Simulation summary

| compound | space group | theory | result |
|---|---|---|---|
| ordered Ba₃.₅Sr₀.₅PbTe₅ | Amm2 | HSE06 | theoretical density 5.500 g/cc; average nearest-neighbor distance 3.396 Å; lattice parameter a 6.917 Å; unit-cell parameter b 6.918 Å; cell parameter along the c axis 34.57 Å; Sr–neighbour distance averaged over the 6 closest atoms 3.446 Å |
| Pb2Ti4O9ClF | Cm | r2SCAN | theoretical density 5.754 g/cc; average nearest-neighbor distance 2.013 Å; lattice parameter a 15.68 Å; unit-cell parameter b 3.786 Å; cell parameter along the c axis 10.70 Å; lattice parameter β (conventional cell) 133.0 ° |
| HfZr₃GaSi | C2 | r2SCAN | theoretical density 7.734 g/cc; average nearest-neighbor distance 2.786 Å; lattice parameter a 5.336 Å; unit-cell parameter b 9.439 Å; cell parameter along the c axis 5.394 Å; lattice parameter β (conventional cell) 119.6 ° |
| ordered Zr₀.₅Ti₀.₅TaSnTe₆ | P1 | rVV10 | theoretical density 6.716 g/cc; average nearest-neighbor distance 2.841 Å; lattice parameter a 7.621 Å; unit-cell parameter b 7.633 Å; cell parameter along the c axis 11.12 Å; Zr–neighbour distance averaged over the 6 closest atoms 2.918 Å |
| Bi6Se4S2Te3 | Cm | HSE06+D3 | theoretical density 7.414 g/cc; average nearest-neighbor distance 2.915 Å; lattice parameter a 7.237 Å; unit-cell parameter b 12.54 Å; cell parameter along the c axis 10.24 Å; lattice parameter β (conventional cell) 103.6 ° |
| ordered Mg₆ZnIn₁.₅Ga₀.₅ | P6̄ | r2SCAN | theoretical density 3.687 g/cc; average nearest-neighbor distance 2.872 Å; lattice parameter a 8.033 Å; cell parameter along the c axis 6.742 Å; Ga–neighbour distance averaged over the 11 closest atoms 3.025 Å; In–neighbour distance averaged over the 11 closest atoms 3.109 Å |
| Zr3TiW2Si4 | Amm2 | r2SCAN | theoretical density 8.075 g/cc; average nearest-neighbor distance 2.533 Å; lattice parameter a 3.724 Å; unit-cell parameter b 9.475 Å; cell parameter along the c axis 9.343 Å; Ti–neighbour distance averaged over the 6 closest atoms 2.659 Å |
| ordered Hf₀.₈₇₅Zr₀.₁₂₅Si | Cm | r2SCAN | theoretical density 9.569 g/cc; average nearest-neighbor distance 2.577 Å; lattice parameter a 10.46 Å; unit-cell parameter b 7.549 Å; cell parameter along the c axis 6.877 Å; lattice parameter β (conventional cell) 90.06 ° |